DFT results

With r2SCAN+rVV10 on rescaled PBEsol geometries, we obtain for the step running along the [3-31] direction on the (110) facet of WSi2 (C11b structure, unreconstructed, one layer high) (remark: this method missed its lab check; not converged with the slab's thickness or the k-mesh; the unreconstructed terrace may be unstable against steps; sensitive to numerical error, as the lowest step costs so little) a ratio of step energies (this one's per length to that of the step along [1-10]) of 352.05.